Simulation summary

- monoclinic zirconium oxide, substitutional Ni on the Zr site (Ni_Zr), charge +1, spin 1/2, about C1 symmetry, nucleus: Zr with 7 O at 2.03 to 2.47 Å, 2.47 Å from the atom with the most spin: r2SCAN on HSE06 geometries (remark: not checked against measurements; a lower, rearranged state exists) CQ(⁹¹Zr) -50.9 MHz
- tungsten monocarbide (WC) in P-6m2, vacancy-mediated Fe diffusion, on C's site, paired with a vacancy of C: optB86b-vdW on r2SCAN geometries (remark: not checked against measurements; an upper bound; a lower path may be missing; activation energies built on it missed their lab check) migration barrier within the (001) plane 3.29 eV, peak energy of the highest impurity–vacancy exchange step, measured from the most strongly bound impurity–vacancy pair 1.45 eV
- alpha-aluminium oxide, substitutional Te on the O site (Te_O), net spin 0 μB at charge +2 and 1 μB at charge +1: HISS (remark: such values missed their lab check) lattice relaxation energy in charge state +2, starting from the relaxed structure of charge state +1 1.87 eV, SHR in charge state +2, from the geometry of charge state +1 35, effective phonon energy at charge +2, +2/+1 configuration coordinate 48 meV, lattice relaxation energy in charge state +1, starting from the relaxed structure of charge state +2 1.99 eV, SHR in charge state +1, from the geometry of charge state +2 44, effective phonon energy at charge +1, +2/+1 configuration coordinate 40 meV
- GaSb (F-43m) at a substitutional Sn doping level of 5.5×10²⁰ cm⁻³ (Sb-site dopant fraction x = 3.12%), periodic array of neutral dopants, at the undoped r2SCAN+rVV10 lattice, no spin-orbit coupling: LAK on r2SCAN geometries (remark: not checked against measurements) band velocity at the Fermi surface normalized to the undoped band's (corrected for the dopant array's band folding) 1.01, Bloch spectral weight of the unfolded band at the Fermi level EF 92 %, Sn character of the band at the Fermi surface 5.1 %, pre-doping band weight on the replaced atom at EF 2.4 %
- RuAl in Pm-3m, Y migration by the vacancy mechanism, on Al's site, paired with a vacancy of Al: RPBE on r2SCAN geometries (remark: not checked against measurements; a structure wasn't relaxed in its final electronic state; the vacancy wasn't relaxed in its final electronic state; in the lowest pair an atom of Ru has filled the Al vacancy and left its own site empty) solute–vacancy binding energy (positive = attractive) 0.55 eV
- amorphous oxide with a metal composition of In:Ga:Zn = 1:3:2, O atom (bonded to 1 In and 4 Zn; to 1 In and 3 Zn without the defect; 2.82 Å from the defect) at an O vacancy (charge 0; the missing O was bonded to 1 Ga and 3 Zn; nearest metals Zn at 1.2 Å, Ga at 1.4 Å, Zn at 3.0 Å, Zn at 3.2 Å and Ga at 3.2 Å): r²SCAN (remark: not checked against measurements; a learned potential made the glass; includes a lasting rearrangement of the glass; with the core hole its sign may differ) initial-state O 1s core-level binding energy shift relative to the O average in the defect-free film 0.08 eV, defect-induced initial-state shift in the O 1s binding energy of the same atom 0.21 eV
- conversion of the ring species cyclo[CH2CH2CH2CH2CH2CH2]* to cyclo[CH2CH2CH2CH2CH2CH]* with release of H* onto Rh(100): r2SCAN+rVV10//rev-vdW-DF2 (remark: the same calculation in rev-vdW-DF2 missed its lab check) activation energy from the adsorbed reactant 0.40 eV, apparent activation energy relative to the gas-phase reactant -0.53 eV
- amorphous ternary oxide containing indium and zinc in a mole ratio of 5 to 1, In atom (bonded to 5 O at 2.07 to 2.28 Å) (the higher in coupling of 2 such), defect-free, quenched sample 6: LAK on r2SCAN geometries (remark: such values missed their lab check, which had only other elements; a learned potential made the glass) nuclear quadrupole interaction constant C_Q(¹¹⁵In) -124 MHz
- monoclinic-phase HfO2(-111) with no adsorbates, reaction Sn(NMe2)4 → Sn(NMe2)3* + NMe2* (dissociative adsorption), 1.31 nm² cell: r2SCAN+rVV10 (remark: crowded by its periodic images; the saddle covers only a later part of the step) q_Bader of the reacting Hf atom at the TS 2.71 e, q_Bader of the reacting O atom at the TS -1.29 e, q_Bader of the reacting Sn atom at the TS 2.14 e, q_Bader of the reacting N atom at the TS -1.20 e
- α-cristobalite SiO2(101) slab bearing 4.9 single silanols (≡Si-OH) per square nanometer of surface, band of the O-H stretch of OH bonded to Hf (the lower in wavenumber of 2 such; one mode per cell) at the reacting site after the step Hf-O-H* + SiH(NMe2)3 → Hf-O-SiH(NMe2)2* + HNMe2 (earlier: HfCl4 binds at O-H and loses Cl as HCl, then H2O replaces the grafted group's Cl with OH, releasing HCl (three times)), 1.6 nm² cell: PBEsol (remark: the product may have lower forms) average interatomic distance in the bonds that stretch 0.972 angstrom
- tetragonal strontium titanium oxide, substitutional Re on the Ti site (Re_Ti), charge +2, spin 1/2, about C1 symmetry, nucleus: O with 1 Re at 1.84 Å, 1 Ti at 2.18 Å and 2 Sr at 2.75 Å, 1.84 Å from the atom with the most spin: r2SCAN on HSE06 geometries (remark: some of the distortion may be the host's own) ¹⁷O CQ -0.63 MHz, integrated spin magnetization in the atom's Voronoi volume -0.016 electrons
- amorphous ternary oxide containing indium and gallium in a mole ratio of 2 to 1, O atom (bonded to 4 In; 3.69 Å from the defect) at an O vacancy holding one H (charge +1; as H on metal; the missing O was bonded to 2 In and 1 Ga; nearest metals Ga at 1.9 Å, In at 2.1 Å, In at 2.7 Å, In at 3.3 Å and In at 3.5 Å): HSE06 on r2SCAN geometries (remark: such values missed their lab check; a learned potential made the glass; the sign means little, as η is near 1) ¹⁷O quadrupolar coupling constant C_Q 2.05 MHz